DFT results

Crystal & Symmetry & System & Method & Remark & Net magnetic moment [μB per atom] \\
\hline
(10-10)-oriented AsCrRh surface & P-62m & 22.1 Å thick film & AM05 & not the ground state & 1.19 \\
(110)-oriented half-Heusler MnRhSb surface & - & 6.4 Å thick film & PBEsol & - & 1.31 \\
(001)-oriented AuCo8 surface & I4/mmm & 7.1 Å thick film & PBEsol & - & 1.54 \\
Fe2Si & P4/mmm & - & r²SCAN & - & 0.91 \\
(110)-oriented CsCl-type NpTe surface & - & 10.4 Å thick film & PBEsol & - & 2.44 \\
MgO4Os & - & (010) slab, film thickness ca. 13 Å, Miller indices {110} in the underlying tetragonal lattice, S substitution at the outermost O positions & HISS & doubtful: the k-mesh, or the interpolation on it, may be too coarse & 0.14 \\
ZrTiAs & - & (100) film, about 8 Å thick, with Sc for the outermost Ti & r²SCAN & - & 0.34 \\
rhombohedral NdOF & R-3m & (0001) surface, 6.5 Å film & HSE06 & - & 1.00 \\
Cl3KMn & P4/mbm & - & BEEF-vdW & not the ground state & 1.00 \\
TaTiCo6 & Pmm2 & - & vdW-DF-C09 & - & 0.66 \\
Sn2V & P6_422 & - & HSEsol & - & 0.33 \\
Fe2Co3Ni2 & R3m & (11-20) surface, 3.7 Å film & PBEsol & - & 1.77 \\